First-principles data

gaseous SiMe3(OH), name: hydroxytrimethylsilane by binary-encounter-Bethe (BEB) theory on G0W0 levels//ωB97X-D3(BJ) (remark: this method missed its lab check) → maximum total EI cross section 14.7 Å²
4H-polytype SiC(000-1) with one H atom bonded to each outermost C, etch step (*Si)3CH + O(g) → (*Si)3C• + OH(g) (O• taking H), periodic surface cell, 0.98 nm² in area by r2SCAN+rVV10 (remark: this method missed its lab check on barriers; on the hexagonally stacked one of this polytype's two terraces; semilocal DFT tends to lower or remove radicals' barriers) → TS energy relative to separated reactants -0.33 eV